Computed values

Q: What does r2SCAN meta-GGA give for BAsO4 (boron arsenate) (space group C2221, no. 20)?
A: The calculated density is 3.74 g/cm³ and the energy relative to competing phases is 20 meV/atom.
In experiments on BAsO4 (I-4), the density is 3.642 g/cm³.

Q: What does r2SCAN meta-GGA give for Na2ZrGe2O7 (space group P-1, no. 2)?
A: The calculated density is 4.06 g/cm³ and the energy of cohesion is 5.34 eV/atom.

Task: estimate the r2SCAN+rVV10 result for GeSe (germanium(II) selenide) (space group Cmcm, no. 63).
Answer: calculated density 5.54 g/cm³, energy relative to competing phases 79 meV/atom and energy of cohesion 3.54 eV/atom
As measured, GeSe (Pnma) has a density of 5.6 g/cm³ and a cohesive energy of 642 kJ/mol (heats of formation).

Q: What does r2SCAN+U+rVV10 give for SrMn2O4 (space group P21/m, no. 11)?
A: The calculated density is 4.72 g/cm³ and the energy relative to competing phases is 23 meV/atom.

Task: estimate the r2SCAN meta-GGA result for K2(BF4)F (space group P-421m, no. 113).
Answer: calculated density 2.15 g/cm³, energy relative to competing phases 212 meV/atom and energy of cohesion 4.50 eV/atom

Q: What does r2SCAN meta-GGA give for VFe4B8 (space group Immm, no. 71)?
A: The calculated density is 5.89 g/cm³, the energy relative to competing phases is 97 meV/atom, the energy of cohesion is 5.85 eV/atom and the DOS(E_F) is 0.26 per eV per atom.

Q: What does rev-vdW-DF2 give for K2PdBr6 (space group Fm-3m)?
A: The calculated density is 4.13 g/cm³.

Q: What does r2SCAN meta-GGA give for Lu5Ir3 (space group P63/mcm, no. 193)?
A: The calculated density is 13.97 g/cm³, the energy relative to competing phases is 39 meV/atom, the energy of cohesion is 6.27 eV/atom and the DOS(E_F) is 0.45 per eV per atom.

Q: What does r2SCAN meta-GGA give for Nb2IrZn2Ga (space group Cmcm)?
A: The calculated density is 10.68 g/cm³, the energy relative to competing phases is -2 meV/atom, the energy of cohesion is 4.69 eV/atom and the DOS(E_F) is 0.40 per eV per atom.

Task: estimate the r2SCAN meta-GGA result for Sc4Hf3O12 (space group P-1).
Answer: calculated density 6.83 g/cm³, energy relative to competing phases 16 meV/atom and energy of cohesion 7.46 eV/atom

Q: What does r2SCAN meta-GGA give for KBH4 (potassium tetrahydridoborate) (space group P42/nmc, no. 137)?
A: The calculated density is 1.25 g/cm³ and the energy of cohesion is 3.19 eV/atom.
Measurements on KBH4 (Fm-3m) find a density of 1.178 g/cm³.

Q: What does r2SCAN+U give for Ba3Fe4MoO12 (space group R3, no. 146)?
A: The calculated density is 6.14 g/cm³ and the energy relative to competing phases is 96 meV/atom.

Q: What does r2SCAN+rVV10 give for RbYSc2Se5 (space group P21/m)?
A: The calculated density is 4.47 g/cm³ and the energy of cohesion is 5.01 eV/atom.

Q: What does r2SCAN meta-GGA give for Lu3InB (space group Pm-3m, no. 221)?
A: The calculated density is 9.25 g/cm³, the energy relative to competing phases is 73 meV/atom, the energy of cohesion is 4.72 eV/atom and the DOS(E_F) is 0.80 per eV per atom.

Q: What does r2SCAN meta-GGA give for TaCoGe (space group Pnma)?
A: The calculated density is 12.56 g/cm³, the energy relative to competing phases is -99 meV/atom, the energy of cohesion is 5.88 eV/atom and the DOS(E_F) is 0.22 per eV per atom.

Task: estimate the GGA-PBE result for MgB2C2 (space group P-3m1, no. 164).
Answer: calculated density 3.11 g/cm³, energy relative to competing phases 193 meV/atom and energy of cohesion 5.90 eV/atom

Task: estimate the GGA-PBE result for Fe5Ir3 (space group Im-3m, no. 229).
Answer: calculated density 13.56 g/cm³, energy relative to competing phases 73 meV/atom, energy of cohesion 5.82 eV/atom and DOS(E_F) 0.63 per eV per atom

Q: What does r2SCAN meta-GGA give for ThGeSi (space group P-6m2)?
A: The calculated density is 8.53 g/cm³, the energy relative to competing phases is 98 meV/atom, the energy of cohesion is 5.38 eV/atom and the DOS(E_F) is 0.44 per eV per atom.

Task: estimate the r2SCAN+rVV10 result for K2BaI4 (space group I-42d, no. 122).
Answer: calculated density 4.18 g/cm³, energy relative to competing phases 3 meV/atom and energy of cohesion 3.27 eV/atom
As measured, K2BaI4 (I-43d) has a density of 4.12 g/cm³ (Eu-doped).

Task: estimate the r2SCAN meta-GGA result for LiCuFeF6 (space group Pc).
Answer: calculated density 4.06 g/cm³, energy relative to competing phases 5 meV/atom and energy of cohesion 4.19 eV/atom

Task: estimate the r2SCAN+rVV10 result for NaSrSb (space group P-62m, no. 189).
Answer: calculated density 4.09 g/cm³, energy relative to competing phases -79 meV/atom and energy of cohesion 2.99 eV/atom

Task: estimate the GGA-PBE result for TaPt3 (space group P63/mmc, no. 194).
Answer: calculated density 19.97 g/cm³, energy relative to competing phases 23 meV/atom, energy of cohesion 6.88 eV/atom and DOS(E_F) 0.49 per eV per atom

Q: What does r2SCAN meta-GGA give for NaLuF4 (space group P3)?
A: The calculated density is 6.56 g/cm³, the energy relative to competing phases is -41 meV/atom and the energy of cohesion is 5.44 eV/atom.

Task: estimate the r2SCAN meta-GGA result for Be4MoN4 (space group P63/mmc).
Answer: calculated density 4.47 g/cm³, energy of cohesion 5.37 eV/atom and DOS(E_F) 0.09 per eV per atom